Relaxed structures from a DFT study of the aqueous equilibrium [Sn(C5H7O2)(H2O)2]⁺ ⇌ [Sn(C5H7O2)(OH)(H2O)] + H⁺; ligand, in any protonation state: acetylacetonate

They can include metastable forms and fragments. Learned potentials proposed many of the starting structures.

A dissolved species (5 C, 8 H, 3 O and 1 Sn atoms, singlet), relaxed in B3LYP-D4 in a continuum of water:
17
pbc="F F F"
Sn 1.809 -1.842 -1.207
C 0.212 -0.164 2.669
C 0.268 -0.429 1.191
O 1.164 -1.273 0.818
C -0.631 0.229 0.333
C -0.74 0.056 -1.058
C -1.799 0.805 -1.817
O 0.001 -0.718 -1.768
H 1.188 0.227 3.003
H 0.046 -1.116 3.2
H -0.579 0.548 2.937
H -1.334 0.919 0.798
H -2.449 0.083 -2.338
H -2.408 1.444 -1.165
H -1.316 1.424 -2.592
O 2.852 -0.038 -1.287
H 3.715 -0.154 -1.716

A dissolved species (5 C, 10 H, 4 O and 1 Sn atoms, singlet), relaxed in B3LYP-D4 in a continuum of water:
20
pbc="F F F"
Sn 1.179 -1.976 -0.706
C -1.532 -0.849 2.782
C -0.869 -0.715 1.438
O -0.197 -1.735 1.049
C -1.027 0.477 0.707
C -0.516 0.749 -0.573
C -0.828 2.065 -1.231
O 0.216 -0.049 -1.266
H -0.76 -1.035 3.547
H -2.196 -1.73 2.772
H -2.111 0.042 3.056
H -1.631 1.258 1.167
H -1.462 2.706 -0.605
H 0.116 2.588 -1.456
H -1.332 1.877 -2.193
O 2.588 -0.653 -2.763
O 2.538 -0.932 0.493
H 1.922 0.056 -2.771
H 3.443 -1.026 0.158
H 2.46 -1.117 -3.605

A dissolved species (5 C, 10 H, 4 O and 1 Sn atoms, singlet), relaxed in B3LYP-D4 in a continuum of water:
20
pbc="F F F"
Sn 0.026 2.355 0.008
C 1.884 -1.748 -0.49
C 0.787 -0.718 -0.474
O 1.183 0.497 -0.335
C -0.548 -1.13 -0.614
C -1.681 -0.296 -0.673
C -3.039 -0.911 -0.882
O -1.661 0.982 -0.572
H 1.499 -2.769 -0.615
H 2.585 -1.517 -1.309
H 2.454 -1.683 0.452
H -0.722 -2.2 -0.719
H -3.497 -0.477 -1.786
H -2.995 -2.002 -0.981
H -3.689 -0.645 -0.032
O -0.426 1.704 1.948
O 2.563 2.739 1.094
H -0.01 2.276 2.613
H 2.562 3.534 1.65
H 2.725 2.01 1.715

A dissolved species with 12 outer waters (5 C, 32 H, 15 O and 1 Sn atoms, singlet), relaxed in B3LYP-D4 in a continuum of water:
53
pbc="F F F"
Sn -0.831 -1.887 -0.962
C 3.019 -0.546 -3.015
C 2.157 -1.081 -1.908
O 0.952 -1.386 -2.238
C 2.691 -1.224 -0.617
C 2.032 -1.732 0.515
C 2.777 -1.848 1.814
O 0.803 -2.117 0.548
H 3.06 -1.283 -3.833
H 2.548 0.363 -3.424
H 4.036 -0.314 -2.678
H 3.731 -0.934 -0.484
H 3.839 -1.594 1.711
H 2.312 -1.173 2.551
H 2.674 -2.873 2.205
O -0.823 0.169 -0.557
H -1.662 0.471 -0.151
O -0.006 2.051 -2.302
H -0.304 1.316 -1.702
H -0.337 1.807 -3.198
O -0.354 3.847 1.348
H -0.686 4.037 0.43
H 0.075 4.661 1.652
O 0.052 0.438 3.51
H 0.47 0.717 2.658
H -0.214 -0.497 3.358
O -1.98 2.247 2.944
H -1.319 1.575 3.242
H -1.441 2.895 2.435
O -1.197 4.194 -1.201
H -2.155 4.079 -1.291
H -0.794 3.405 -1.661
O -2.735 -1.759 1.239
H -3.019 -0.813 1.168
H -3.534 -2.295 1.129
O -0.855 1.322 -4.849
H -1.82 1.298 -4.937
H -0.57 0.374 -4.887
O -0.628 -2.215 2.904
H 0.004 -2.276 2.152
H -1.49 -2.093 2.439
O 0.99 1.376 1.09
H 0.607 2.275 1.17
H 0.37 0.901 0.478
O -3.139 0.898 0.929
H -3.978 1.31 0.677
H -2.779 1.431 1.692
O -0.568 -4.518 4.407
H -0.555 -5.257 3.781
H -0.592 -3.71 3.839
O 0.009 -1.272 -4.799
H 0.735 -1.434 -5.42
H 0.42 -1.328 -3.902

A dissolved species with 12 outer waters (5 C, 34 H, 16 O and 1 Sn atoms, singlet), relaxed in B3LYP-D4 in a continuum of water:
56
pbc="F F F"
Sn -0.903 -1.522 -1.02
C -3.71 -0.543 2.49
C -3.056 -0.382 1.146
O -2.435 -1.408 0.696
C -3.16 0.848 0.467
C -2.675 1.147 -0.813
C -2.955 2.499 -1.407
O -1.997 0.342 -1.562
H -2.931 -0.753 3.241
H -4.381 -1.417 2.466
H -4.273 0.349 2.791
H -3.716 1.637 0.972
H -3.518 3.143 -0.72
H -2.001 2.982 -1.671
H -3.525 2.376 -2.342
O 0.993 -0.766 -2.88
O 0.245 -0.301 0.231
H 1.07 0.217 -2.949
H 1.184 -0.587 0.289
H 0.556 -1.041 -3.72
O 3.265 1.873 0.868
H 2.996 1.707 1.812
H 4.061 2.422 0.908
O 2.773 -1.615 3.034
H 3.503 -2.177 3.334
H 2.914 -1.482 2.063
O 0.78 2.261 -0.397
H 0.49 1.329 -0.194
H 1.675 2.299 0.003
O 2.361 1.189 3.329
H 2.658 0.257 3.385
H 1.393 1.094 3.134
O -0.261 0.615 2.724
H -0.139 0.302 1.788
H -0.237 -0.223 3.24
O 1.019 1.98 -3.046
H 0.963 2.177 -2.067
H 1.812 2.432 -3.37
O -0.486 -1.192 -5.18
H -1.158 -1.88 -5.06
H -0.926 -0.349 -4.9
O -1.565 -3.392 2.392
H -1.942 -2.712 1.785
H -1.107 -4.017 1.81
O 2.995 -0.875 0.436
H 3.257 0.072 0.436
H 3.217 -1.242 -0.455
O 3.297 -1.936 -2.061
H 4.035 -1.615 -2.599
H 2.487 -1.516 -2.449
O 0.134 -1.851 3.966
H 1.051 -1.894 3.617
H -0.402 -2.452 3.398
O -1.426 1.161 -4.163
H -0.568 1.582 -3.943
H -1.733 0.851 -3.281

A dissolved species with 12 outer waters (5 C, 36 H, 17 O and 1 Sn atoms, singlet), relaxed in B3LYP-D4 in a continuum of water:
59
pbc="F F F"
Sn -1.078 -0.174 -0.94
C -3.284 0.914 2.925
C -2.792 1.081 1.515
O -2.388 0.013 0.934
C -2.819 2.355 0.912
C -2.489 2.661 -0.417
C -2.713 4.051 -0.939
O -2.004 1.827 -1.274
H -2.476 0.483 3.536
H -4.116 0.191 2.933
H -3.618 1.86 3.369
H -3.199 3.174 1.52
H -3.121 4.725 -0.175
H -1.758 4.453 -1.316
H -3.405 4.008 -1.796
O 0.463 0.965 -2.879
O 0.414 0.728 0.263
H -0.183 1.132 -3.594
H 0.819 1.517 -0.158
H 0.992 0.158 -3.083
O -0.21 -3.743 0.192
H -0.11 -3.557 -0.765
H 0.645 -3.491 0.608
O -1.88 -2.481 2.024
H -2.159 -1.6 1.687
H -1.378 -2.894 1.282
O 2.559 -0.83 -0.148
H 2.51 -1.582 0.484
H 1.764 -0.267 0.066
O 4.021 0.233 -3.861
H 3.289 -0.383 -3.632
H 3.617 0.89 -4.448
O 0.338 -1.702 3.433
H -0.501 -1.988 2.988
H 0.382 -0.723 3.28
O 0.39 0.973 2.891
H 0.395 0.925 1.888
H 1.234 1.385 3.128
O 0.192 -2.211 6.132
H 0.861 -2.889 6.309
H 0.257 -2.043 5.16
O 2.016 -2.865 1.644
H 2.638 -3.47 2.077
H 1.481 -2.449 2.372
O 4.15 1.206 -1.207
H 4.181 0.927 -2.149
H 3.725 0.446 -0.752
O 1.791 2.748 -1.254
H 2.669 2.303 -1.207
H 1.322 2.246 -1.956
O 2 -1.31 -2.788
H 1.367 -2.059 -2.832
H 2.211 -1.208 -1.825
O 0.044 -3.299 -2.61
H 0.125 -4.127 -3.109
H -0.789 -2.903 -2.916
O -1.832 2.061 -4.038
H -2.005 2.072 -3.069
H -2.554 1.536 -4.413
